DFT results

We ran PET-MAD-S 1.6 (machine-learned potential) on tetragonal AgZn [P4/mmm] (+3% shear strain between [110] and [001]) and found that its ΔE vs. the undeformed cell is 2.635 meV atom⁻¹ and its tangential stress is 1.818 GPa. We ran PET-OMAD-S+D3(BJ) (machine-learned potential) on an atomically thin sheet of Sb3GaSe4Te2 (+3% biaxial strain in its plane) and found that its ΔE vs. the undeformed cell is 6.643 meV atom⁻¹ and its average in-plane stress σ_2D (+ tensile, − compressive) is 1.135 N/m. When w-BN [P63mc] (+3% uniaxial strain along [0001], other dimensions held) is calculated with GGA-PBEsol, the ΔE vs. the undeformed cell is 15.80 meV atom⁻¹ and the stress along the uniaxial loading direction (positive for tension) is 28.11 GPa. When hexagonal ThHg2 [P63/mmc] (-3.6% biaxial strain in the (10-10) plane) is calculated with MACE-MPA-0 (machine-learned potential), the ΔE vs. the undeformed cell is 24.22 meV atom⁻¹ and the average in-plane stress (σ_xx + σ_yy)/2 (tensile > 0) is -4.232 GPa. We ran PET-OMat-S (machine-learned potential) on Au3Cu3Sn2 [Amm2] (+3.38% shear strain between [001] and [100]) (remark: doubtful: it relaxed to a cell whose proportions differ from the given one's by over 8%) and found that its ΔE vs. the undeformed cell is 2.166 meV atom⁻¹ and its tangential stress is 1.161 GPa. We ran SevenNet-l3i5 (machine-learned potential) on hexagonal Co5Cu3 [P-6m2] (-1.2% biaxial strain in the (0001) plane) and found that its ΔE vs. the undeformed cell is 3.396 meV atom⁻¹ and its average in-plane stress (σ_xx + σ_yy)/2 (tensile > 0) is -4.107 GPa. We ran vdW-DF on ZrPdS4 [P2/m] (+2.4% biaxial strain in the (100) plane) and found that its ΔE vs. the undeformed cell is 9.385 meV atom⁻¹ and its average in-plane stress (σ_xx + σ_yy)/2 (tensile > 0) is 2.685 GPa. When A-lanthanum oxide (+1.5% biaxial strain in the (10-10) plane, other dimensions held) is calculated with GGA-PBEsol, the ΔE vs. the undeformed cell is 5.189 meV atom⁻¹ and the average in-plane stress (σ_xx + σ_yy)/2 (tensile > 0) is 3.660 GPa. We ran SevenNet-0 (machine-learned potential) on monoclinic Sn3GeSi2N8 [Pm] (-1% uniaxial strain along [001]) and found that its ΔE vs. the undeformed cell is 0.516 meV atom⁻¹ and its stress along the uniaxial loading direction (positive for tension) is -1.172 GPa. We ran GFN1-xTB (tight binding) on rhombohedral TiVC2 [R-3m] (-1% biaxial strain in the (11-20) plane) and found that its ΔE vs. the undeformed cell is 2.415 meV atom⁻¹ and its average in-plane stress (σ_xx + σ_yy)/2 (tensile > 0) is -4.387 GPa. When trigonal Ga2SeS [P3m1] (+2% uniaxial strain along [1-100], other dimensions held) is calculated with PBE+D3(BJ), the ΔE vs. the undeformed cell is 2.517 meV atom⁻¹ and the stress along the uniaxial loading direction (positive for tension) is 1.930 GPa. We ran SevenNet-0 (machine-learned potential) on trigonal Pr2CN2O2 [P-3m1] (+0.75% uniaxial strain along [11-20]) and found that its ΔE vs. the undeformed cell is 0.285 meV atom⁻¹ and its stress along the uniaxial loading direction (positive for tension) is 0.742 GPa. When cubic titanium dioxide [Fd-3m] (+0.75% biaxial strain in the (001) plane) is calculated with GFN1-xTB (tight binding), the ΔE vs. the undeformed cell is 0.421 meV atom⁻¹ and the average in-plane stress (σ_xx + σ_yy)/2 (tensile > 0) is 0.426 GPa. We ran PET-OMat-S (machine-learned potential) on monoclinic Sn3Ge2SiN8 [Pm] (-2% biaxial strain in the (001) plane) and found that its ΔE vs. the undeformed cell is 8.494 meV atom⁻¹ and its average in-plane stress (σ_xx + σ_yy)/2 (tensile > 0) is -4.759 GPa. We ran PET-OMat-S+D3(BJ) (machine-learned potential) on CHfSiO6 [P1] (+3% biaxial strain in the (100) plane, other dimensions held) and found that its ΔE vs. the undeformed cell is 17.36 meV atom⁻¹ and its average in-plane stress (σ_xx + σ_yy)/2 (tensile > 0) is 7.262 GPa. We ran PET-OMat-S (machine-learned potential) on orthorhombic CoNiB [Ima2] (+1.6% biaxial strain in the (001) plane, other dimensions held) and found that its ΔE vs. the undeformed cell is 7.463 meV atom⁻¹ and its average in-plane stress (σ_xx + σ_yy)/2 (tensile > 0) is 8.286 GPa.